Simulation summary

Calculations on Co13Ga3 (space group Amm2) with r²SCAN yield a G-modulus of 79 GPa and a tensile modulus of 208 GPa.
With r²SCAN+rVV10, we obtain for the (102) face of YB₂C₂ (space group P4/mbm) a surface energy of 2.13 J/m².
Calculations on the (121) surface of YVO3 (space group Pnma) with r²SCAN+U yield a surface energy of 1.48 J/m².
With r²SCAN, we obtain for the (202̄1) face of Nb₂Ni₃Ga (space group P6₃/mmc) a surface energy of 2.39 J/m².
Calculations on VNi₆Al (space group P6₃/mmc) with r²SCAN yield a G-modulus of 109 GPa and a tensile modulus of 282 GPa.
With r²SCAN, we obtain for MnFe₈ (space group R3̄) a volume of 12.1 Å³/atom.
With r²SCAN, we obtain for CoSc₇W₁₂O₄₈ (space group P1) a volume of 17.8 Å³/atom.
With r²SCAN+rVV10, we obtain for Cr₃TiTe₈ (space group P3̄m1) an area-normalized exfoliation energy of 22.9 meV/Å² and an E_exf (no vdW term) of 6.9 meV/Å².